Simulation summary

HSE06 hybrid DFT run on LiAgIn2Se4 in No. 82, under biaxial strain of -1% in the (100) plane finished: volume = 27.1 Å³/atom
SCAN+rVV10 run on ZrTa2SnSe8 in No. 10, uniaxial strain ∥ [010]: +1% (remark: doubtful: the cells may differ in a second way, such as a distortion that only some of them made, so their differences needn't come from the stated change) finished: energy relative to the unstrained cell = -0.257 meV/atom, uniaxial stress, positive in tension = 0.222 GPa
MS-B86bl run on Ba2PtPdSi4 in Amm2 finished: density of states within about 0.2 eV of the Fermi level = 0.322 states/eV per atom
DFT-LDA run on Ag5Cu3 in No. 10, under biaxial strain of +0.8% in the (001) plane finished: density of states within about 0.2 eV of the Fermi level = 0.312 states/eV per atom
DFT-LDA run on ordered SrTe0.25Se0.75 in No. 74 finished: hole mass (harmonic mean over directions) = 0.384 m_e
HSE06 hybrid DFT run on CrHfF6 in No. 148 finished: largest spin moment on one atom = 3.720 μB
DFT-LDA run on Hf4BO3 in No. 221 (remark: doubtful: it includes the strain energy of another functional's geometry) finished: formation energy = -2.20 eV/atom
r2SCAN meta-GGA run on TaTi2W3Al2 in No. 5 finished: formation energy = -0.15 eV/atom
r2SCAN meta-GGA run on WCo7 in No. 225 finished: volume = 11.1 Å³/atom
mBJ run on Na3CrH6 in C2/m, -1.5% biaxial strain in the (001) plane finished: onset of strong absorption (10 per μm) = 5.252 eV, reflectance at 589 nm = 5.821 %, refractive index at 589 nm = 1.636, extinction coefficient at 589 nm = 0.000, refractive index at 193 nm = 2.341, extinction coefficient at 193 nm = 1.272
r2SCAN meta-GGA run on Cu2ZnSiS3Te in No. 1 finished: hole mass (harmonic mean over directions) = 0.523 m_e
rVV10 run on C8H12S4 in No. 2, at 1.5 gigapascals (remark: doubtful) finished: mean electron effective mass = 1.93 m_e